With PBEsol ΔSCF on r²SCAN+rVV10 geometries, we obtain for a surface Hf atom (bonded to 5 O and F; 3.2 Å below the surface's top heavy atom; one of 2 alike) of amorphous HfO2 with 6.7 F per nm² (remark: its lab check passed, but had no case like this; one small patch, and a learned potential made the glass; the surface is metastable, as it has a lower form; its calibration, in a metal, may not carry over; less sure for a transition metal in a compound) a Hf 4f7/2 CEBE (vs. vacuum, calibrated to one measured line) of 22.16 eV.